We ran RPA@r2SCAN on hexagonal AsBeRb [No. 194] and found that its formation energy per atom is -0.51 eV/atom.
When tetragonal Ge2MnPdSr [No. 119] is calculated with SCAN, the electronic DOS in a window of about ±0.2 eV centered on the Fermi energy is 0.377 states/eV per atom, the spin polarisation near the Fermi level is 31.28 % and the largest atomic spin magnetic moment is 3.599 Bohr magnetons.